Computed values

Formula & Symmetry & Case & Functional & Remark & Result \\
\hline
Ru3ZnAl4 & Pmmm & - & HSE06 & - & density of states within about 0.2 eV of the Fermi energy 0.250 states/eV per atom \\
CaS$_2$Sc & P4/mmm, #123 & - & PBEsol & - & second-order elastic constant C$_{13}$ 21.22 GPa; second-order elastic constant C$_{33}$ 201.6 GPa; second-order elastic constant C$_{44}$ 42.57 GPa; polarization-averaged intraband plasma energy 4.604 eV; basal-plane Drude plasma energy ħω_p 4.635 eV; ħω_p,c 4.543 eV \\
AgKRb4Te2H2 & I4/mmm & - & vdW-DF2 & - & cell volume per atom 34 A^3/atom \\
FScSe & P6$_3$/mmc, #194 & - & r2SCAN & - & hole conductivity effective mass (directional harmonic mean) 0.505 m₀ \\
Sc$_2$Te$_3$ & C2/c, #15 & - & HSE06 & - & ΔH$_f$ -1.4 eV per atom \\
Ta4Ti2C3 & P3m1 & - & rev-vdW-DF2 & - & density of states within about 0.2 eV of the Fermi energy 0.749 states/eV per atom \\
AlCo$_2$NiPt$_2$ & P4mm, #99 & - & optB86b-vdW & - & net magnetic moment μ 0.5 μB/atom \\
C$_2$Ta$_2$Ti & Immm, #71 & - & PBEsol & - & cell volume per atom 12 A^3/atom \\
HgSc2Se2Te2 & C2 & - & GW (G₀W₀@HSE06) & - & calculated VBM–CBM gap 2.3 eV \\
ordered HfTa$_{1.5}$Nb$_{0.5}$N$_3$ & P-6m2, #187 & - & LDA & doubtful: it includes the strain energy of another functional's geometry & ΔH$_f$ -1.7 eV per atom \\
AlCTi$_2$ & R-3m, #166 & - & HSE06 & without LO-TO splitting & highest optical phonon frequency at Γ 673 cm⁻¹ \\
AsF$_4$O$_4$Sb$_3$ & P1, #1 & - & HSE06+D3(BJ) & without LO-TO splitting & highest optical phonon frequency at Γ 774 cm⁻¹ \\
Ag$_2$Sn$_3$Sr & P6/mmm, #191 & - & HSE06 & - & cell volume per atom 26 A^3/atom \\
Ag$_2$BiCl$_6$Tl & R3, #146 & +3% biaxial strain in the (0001) plane & BLYP & - & calculated VBM–CBM gap 2.7 eV \\
Br$_6$Cu$_2$Sn & R-3, #148 & at 4 GPa & HSE06+D3 & - & calculated VBM–CBM gap 1.8 eV \\
YTi2AlC & P4/mmm & - & HSE06 & - & calculated VBM–CBM gap 0.0 eV \\
LaCuGa2 & R-3m & on the lattice of LaAuGa2 & PBEsol & - & softest optical mode frequency at q = 0 (negative if unstable) 87.21 cm⁻¹ \\
S$_2$Se$_4$Zr$_3$ & P-3m1, #164 & - & GFN1-xTB (tight binding) & doubtful: it relaxed to a cell whose proportions differ from the given one's by over 8% & cell volume per atom 23 A^3/atom \\
CaP$_2$Zn$_2$ & P-3m1, #164 & -1.5% biaxial strain in the (0001) plane & PBEsol & - & lattice strain perpendicular to the (0001) planes 0.844 % \\
AgAuBa$_2$O$_4$ & C2/m, #12 & - & MACE-MPA-0 (machine-learned potential) & - & G$_H$ 24.83 GPa; VRH-averaged elastic modulus E 66.32 GPa; maximum zone-centre vibrational frequency of the computational cell 471.5 cm⁻¹; ν$_{VRH}$ 0.335; longitudinal wave speed c$_L$ in a polycrystal 3.744 km s⁻¹; polycrystalline transverse sound velocity 1.864 km s⁻¹ \\
F$_6$PdTl$_2$ & Fm-3m, #225 & - & PBEsol & doubtful: two programs disagree under PBEsol & static k value 16 \\
Al$_2$GaZr & P4/mmm, #123 & on the lattice of ZrZn2Ga & LDA & - & calculated VBM–CBM gap 0.0 eV \\
Cd$_2$MgS$_2$Te & P3m1, #156 & - & PBEsol+D3 & - & softest optical mode frequency at q = 0 (negative if unstable) 30.39 cm⁻¹ \\
ordered Hf$_{0.25}$Zr$_{0.5}$Ti$_{0.25}$N & Pmmm, #47 & - & SevenNet-l3i5 (machine-learned potential) & - & G$_H$ 125.4 GPa; VRH-averaged elastic modulus E 321.3 GPa; ν$_{VRH}$ 0.281; longitudinal wave speed c$_L$ in a polycrystal 7.027 km s⁻¹; polycrystalline transverse sound velocity 3.878 km s⁻¹; Debye temperature from elastic constants 568.9 K \\